formula & symmetry & case & functional & remark & result & expt. \\
\hline
UB2 & P6/mmm & - & BEEF-vdW & - & formation energy per atom -0.6 eV per atom & formation enthalpy -0.567 eV/atom (hexagonal) \\
Co2B & I4/mcm & - & r2SCAN meta-GGA & - & E$_{coh}$ 5.40 eV per atom & - \\
ZnCr2O4 & Fd-3m & - & PBEsol+U & of the electrons alone, at long wavelengths, on the crystal relaxed again in that & refractive index 2.26 & - \\
rhombohedral tetraboron carbide & - & based on the r2SCAN crystal structure & G₀W₀@r2SCAN & - & calculated electronic band gap 2.6 eV & band gap 2.1 eV (rhombohedral, 298 K, listed as direct) \\